| Crystal | Symmetry | Theory | Bulk modulus [GPa] |
|---|---|---|---|
| WGe2 | Pnma | r2SCAN | 185 |
| olivine lithium manganese arsenate | - | r2SCAN+U | 83 |
| RuIr₂Te₆ | C2/m | r2SCAN | 96 |
| ScInTe₂ | R-3m | r2SCAN | 34 |
| YInN₂ | Pna2₁ | r2SCAN | 113 |
| CaHgSn₂P₄ | I-4 | r2SCAN+rVV10 | 59 |
| CaCu₄In | F-43m | PBEsol | 101 |
| AgCd2InSe4 | Cm | r2SCAN+rVV10 | 50 |